Simulation summary

[PET-OMat-S (machine-learned potential)] NbNi2Si2 [I4/mmm]: elastic constant C44 = 89.92 GPa, ν (Hill average) = 0.322, longitudinal sound velocity vl (polycrystalline) = 6.546 km s⁻¹, vt (polycrystal) = 3.355 km s⁻¹, Debye temperature derived from elastic moduli = 476.0 K
[DFT (PBEsol)] AgAl4Si [P4/mmm, no. 123]: elastic constant C44 = 30.63 GPa, ν (Hill average) = 0.337, longitudinal sound velocity vl (polycrystalline) = 5.826 km s⁻¹, vt (polycrystal) = 2.888 km s⁻¹, Debye temperature derived from elastic moduli = 367.2 K
[DFT (PBEsol)] Ti6AgGe [P-6m2, no. 187]: elastic constant C44 = 47.54 GPa, ν (Hill average) = 0.338, longitudinal sound velocity vl (polycrystalline) = 5.691 km s⁻¹, vt (polycrystal) = 2.818 km s⁻¹, Debye temperature derived from elastic moduli = 373.9 K
[PET-OMat-S (machine-learned potential)] YSc5Al4 [P4/mmm, no. 123]: elastic constant C44 = 69.15 GPa, ν (Hill average) = 0.273, longitudinal sound velocity vl (polycrystalline) = 5.781 km s⁻¹, vt (polycrystal) = 3.228 km s⁻¹, Debye temperature derived from elastic moduli = 386.5 K
[PET-OMat-S (machine-learned potential)] SrAgLiGe2 [I-4m2, no. 119]: elastic constant C44 = 40.58 GPa, ν (Hill average) = 0.215, longitudinal sound velocity vl (polycrystalline) = 4.106 km s⁻¹, vt (polycrystal) = 2.474 km s⁻¹, Debye temperature derived from elastic moduli = 292.5 K
[MACE-MPA-0 (machine-learned potential)] HfPtPd2 [I4/mmm]: elastic constant C44 = 93.01 GPa, ν (Hill average) = 0.341, longitudinal sound velocity vl (polycrystalline) = 4.259 km s⁻¹, vt (polycrystal) = 2.090 km s⁻¹, Debye temperature derived from elastic moduli = 274.5 K
[MACE-MPA-0 (machine-learned potential)] Y2ZrC3 [I4/mmm, no. 139]: elastic constant C44 = 80.19 GPa, ν (Hill average) = 0.260, longitudinal sound velocity vl (polycrystalline) = 6.572 km s⁻¹, vt (polycrystal) = 3.743 km s⁻¹, Debye temperature derived from elastic moduli = 498.3 K
[DFT (PBEsol)] Ni2P [Fm-3m, no. 225]: elastic constant C44 = 86.95 GPa, ν (Hill average) = 0.358, longitudinal sound velocity vl (polycrystalline) = 6.423 km s⁻¹, vt (polycrystal) = 3.022 km s⁻¹, Debye temperature derived from elastic moduli = 446.9 K
[MACE-MPA-0 (machine-learned potential)] Zn3Al [P-6m2] (remark: doubtful: the cell is unstable against strain in DFT): elastic constant C44 = 7.61 GPa, ν (Hill average) = 0.406, longitudinal sound velocity vl (polycrystalline) = 3.805 km s⁻¹, vt (polycrystal) = 1.516 km s⁻¹, Debye temperature derived from elastic moduli = 204.2 K
[PET-MAD-S 1.6+D3(BJ) (machine-learned potential)] LiGaTe2 [P-4m2, no. 115]: elastic constant C44 = 16.35 GPa, ν (Hill average) = 0.287, longitudinal sound velocity vl (polycrystalline) = 3.332 km s⁻¹, vt (polycrystal) = 1.820 km s⁻¹, Debye temperature derived from elastic moduli = 197.0 K
[SevenNet-0 (machine-learned potential)] TlNO3 [R3m, no. 160]: elastic constant C44 = 3.78 GPa, ν (Hill average) = 0.369, longitudinal sound velocity vl (polycrystalline) = 2.116 km s⁻¹, vt (polycrystal) = 0.963 km s⁻¹, Debye temperature derived from elastic moduli = 123.1 K
[PET-OMat-S (machine-learned potential)] MoFeIr2 [I-4m2, no. 119]: elastic constant C44 = 198.0 GPa, ν (Hill average) = 0.209, longitudinal sound velocity vl (polycrystalline) = 5.049 km s⁻¹, vt (polycrystal) = 3.061 km s⁻¹, Debye temperature derived from elastic moduli = 420.7 K
[MACE-MPA-0 (machine-learned potential)] NbNi6Ga [P4/mmm, no. 123]: elastic constant C44 = 121.9 GPa, ν (Hill average) = 0.291, longitudinal sound velocity vl (polycrystalline) = 6.024 km s⁻¹, vt (polycrystal) = 3.272 km s⁻¹, Debye temperature derived from elastic moduli = 475.5 K
[PET-MAD-S 1.6 (machine-learned potential)] MgZnGeSe4 [I-4, no. 82]: elastic constant C44 = 28.82 GPa, ν (Hill average) = 0.277, longitudinal sound velocity vl (polycrystalline) = 3.660 km s⁻¹, vt (polycrystal) = 2.031 km s⁻¹, Debye temperature derived from elastic moduli = 227.3 K
[MACE-MPA-0 (machine-learned potential)] Ba2Zn2As2O [I4/mmm, no. 139]: elastic constant C44 = 17.34 GPa, ν (Hill average) = 0.260, longitudinal sound velocity vl (polycrystalline) = 3.179 km s⁻¹, vt (polycrystal) = 1.809 km s⁻¹, Debye temperature derived from elastic moduli = 208.8 K
[PET-MAD-S 1.6 (machine-learned potential)] CaAuAl [P4/nmm]: elastic constant C44 = 34.38 GPa, ν (Hill average) = 0.304, longitudinal sound velocity vl (polycrystalline) = 3.851 km s⁻¹, vt (polycrystal) = 2.043 km s⁻¹, Debye temperature derived from elastic moduli = 241.3 K
[PET-OMAD-S (machine-learned potential)] NaSrTeI [R3m, no. 160]: elastic constant C44 = 8.70 GPa, ν (Hill average) = 0.261, longitudinal sound velocity vl (polycrystalline) = 2.631 km s⁻¹, vt (polycrystal) = 1.496 km s⁻¹, Debye temperature derived from elastic moduli = 150.4 K
[DFT (PBEsol)] CaYAsS [R3m, no. 160]: elastic constant C44 = 53.21 GPa, ν (Hill average) = 0.221, longitudinal sound velocity vl (polycrystalline) = 5.504 km s⁻¹, vt (polycrystal) = 3.295 km s⁻¹, Debye temperature derived from elastic moduli = 379.7 K, orientationally averaged effective hole mass (harmonic average) = 0.359 m_0
[PET-OMAD-S (machine-learned potential)] In4AlP2Sb3 [R3m]: elastic constant C44 = 20.27 GPa, ν (Hill average) = 0.303, empirical Vickers hardness estimate = 3.432 GPa, longitudinal sound velocity vl (polycrystalline) = 3.958 km s⁻¹, vt (polycrystal) = 2.105 km s⁻¹, Debye temperature derived from elastic moduli = 226.4 K
[PET-OMAD-S (machine-learned potential)] Zr3BC3 [P4/mmm, no. 123]: elastic constant C44 = 71.67 GPa, ν (Hill average) = 0.242, longitudinal sound velocity vl (polycrystalline) = 7.457 km s⁻¹, vt (polycrystal) = 4.348 km s⁻¹, Debye temperature derived from elastic moduli = 626.8 K
[PET-OMAD-S (machine-learned potential)] Mg4AlSn [P4/mmm, no. 123]: elastic constant C44 = 24.01 GPa, ν (Hill average) = 0.283, longitudinal sound velocity vl (polycrystalline) = 4.952 km s⁻¹, vt (polycrystal) = 2.723 km s⁻¹, Debye temperature derived from elastic moduli = 309.9 K
[MACE-MPA-0 (machine-learned potential)] Au4Cd2Sn3BiSb2 [I-42m, no. 121]: elastic constant C44 = 7.57 GPa, ν (Hill average) = 0.415, longitudinal sound velocity vl (polycrystalline) = 2.812 km s⁻¹, vt (polycrystal) = 1.071 km s⁻¹, Debye temperature derived from elastic moduli = 122.4 K
[PET-MAD-S 1.6 (machine-learned potential)] KAgF2 [P6_3/mmc, no. 194]: elastic constant C44 = 6.47 GPa, ν (Hill average) = 0.413
[PET-OMat-S (machine-learned potential)] CoNi2In3 [P4/mmm]: elastic constant C44 = 61.50 GPa, ν (Hill average) = 0.352, longitudinal sound velocity vl (polycrystalline) = 4.204 km s⁻¹, vt (polycrystal) = 2.010 km s⁻¹, Debye temperature derived from elastic moduli = 269.9 K
[MACE-MPA-0 (machine-learned potential)] Pb7Se4Te3 [R3m, no. 160]: elastic constant C44 = 30.85 GPa, ν (Hill average) = 0.280, longitudinal sound velocity vl (polycrystalline) = 2.973 km s⁻¹, vt (polycrystal) = 1.644 km s⁻¹, Debye temperature derived from elastic moduli = 171.1 K
[rev-vdW-DF2] SrIr3Ga2 [P6/mmm]: elastic constant C44 = 77.64 GPa, ν (Hill average) = 0.295, longitudinal sound velocity vl (polycrystalline) = 4.565 km s⁻¹, vt (polycrystal) = 2.462 km s⁻¹, Debye temperature derived from elastic moduli = 312.7 K
[BLYP] MgCuO2 [P4/mmm]: elastic constant C44 = -9.27 GPa
[GFN1-xTB (tight binding)] Ga4P2AsSb [P-42m]: elastic constant C44 = 36.32 GPa, ν (Hill average) = 0.308, empirical Vickers hardness estimate = 4.217 GPa, longitudinal sound velocity vl (polycrystalline) = 4.686 km s⁻¹, vt (polycrystal) = 2.469 km s⁻¹, Debye temperature derived from elastic moduli = 283.5 K
[MACE-MPA-0 (machine-learned potential)] Sr2Cu2CdO2S2 [I4/mmm, no. 139]: elastic constant C44 = 24.77 GPa, ν (Hill average) = 0.296, longitudinal sound velocity vl (polycrystalline) = 4.416 km s⁻¹, vt (polycrystal) = 2.378 km s⁻¹, Debye temperature derived from elastic moduli = 304.0 K
[PET-MAD-S 1.6 (machine-learned potential)] Ag2LaPtGa [I4mm]: elastic constant C44 = 34.82 GPa, ν (Hill average) = 0.361, longitudinal sound velocity vl (polycrystalline) = 3.645 km s⁻¹, vt (polycrystal) = 1.700 km s⁻¹, Debye temperature derived from elastic moduli = 207.8 K
[PET-OMAD-S (machine-learned potential)] Mg2CdZn2Te5 [I-4m2, no. 119]: elastic constant C44 = 20.37 GPa, ν (Hill average) = 0.328, longitudinal sound velocity vl (polycrystalline) = 3.513 km s⁻¹, vt (polycrystal) = 1.778 km s⁻¹, Debye temperature derived from elastic moduli = 188.3 K
[MACE-MPA-0 (machine-learned potential)] VMnAl [I4mm, no. 107]: elastic constant C44 = 101.6 GPa, ν (Hill average) = 0.255, longitudinal sound velocity vl (polycrystalline) = 7.141 km s⁻¹, vt (polycrystal) = 4.098 km s⁻¹, Debye temperature derived from elastic moduli = 578.2 K